Sr₂Ca₂Sb₂Se (I4/mmm); LDA; electron band mass: 0.28 m₀
LaSc₃O₆ (Imm2), -0.5% (010) biaxial strain; PBEsol; electron band mass: 1.66 m₀
PbBi2S4 (Cmcm); TPSS; electron band mass: 0.19 m₀
Y4SiO8 (C2/m); mBJ; electron band mass: 1.52 m₀
MgIn₂SiO₆ (R3̄); HSE06; electron band mass: 0.32 m₀
WO3 (P-421m), -0.8% uniaxial strain along [001]; PBEsol (remark: doubtful); electron band mass: 0.35 m₀ [experimental value: unstrained WO3 (P21/c): electron mass = 0.9 m_e (298 K, approximate value)]
CS₂ (Cmce); LDA (remark: doubtful: it relaxed to a cell whose proportions differ from the given one's by over 8%); electron band mass: 0.59 m₀
CsAs4N3O6 (P6/mmm), +3.6% shear strain between [1-100] and [11-20]; PBEsol; electron band mass: 0.44 m₀
W2Mo2SeTe7 (P3m1); rev-vdW-DF2; electron band mass: 0.81 m₀
RbHg₂ScTe₄ (I222), sheared by +2.25% between the [010] and [100] axes; HSE06; electron band mass: 0.52 m₀
C11H15CuCl2N2O2 (P1); r2SCAN+D3(BJ)-ATM (remark: doubtful: the result may have an error that comes from the set-up or the analysis); electron band mass: 7.86 m₀
InGa₃Se₄ (R3m); r2SCAN+D3(BJ); electron band mass: 0.13 m₀
cubic YOH (F4̄3m); HSEsol; electron band mass: 0.60 m₀
In2Al2As3Sb (Fmm2); r2SCAN; electron band mass: 0.08 m₀
Bi₂Ge₂S₇ (C2/m); r2SCAN; electron band mass: 0.26 m₀
Au₂Se (Pn3̄m); r2SCAN; electron band mass: 0.32 m₀
Sb2TeO6 (Ccce); r2SCAN; electron band mass: 0.62 m₀
C₂H₆Mg (P2₁/c); r2SCAN+D3(BJ); electron band mass: 0.47 m₀
36H-SiC, +4.5% uniaxial strain parallel to [0001]; PBEsol; electron band mass: 0.58 m₀ [experimental value: unstrained SiC (alpha, wurtzite, P63mc): electron mass = 0.6 m_e (300 K)]
W₃MoO₁₂ (I4mm), under an applied pressure of 9 GPa; HSE06 (remark: doubtful); electron band mass: 0.27 m₀
BSb (P4₂/mnm), sheared by +1.2% between the [110] and [001] axes; HSE06; electron band mass: 0.34 m₀
CsSrCO₃F (P6̄m2), under biaxial strain of -3% in the (112̄0) plane, other dimensions fixed; LDA; electron band mass: 0.48 m₀
Zn2SnGeN4 (Pmn21), +2.25% biaxial strain in the (010) plane; r2SCAN; electron band mass: 0.11 m₀
C₁₀H₆Cl₂N₂S₂ (P1̄); optB88-vdW; electron band mass: 1.09 m₀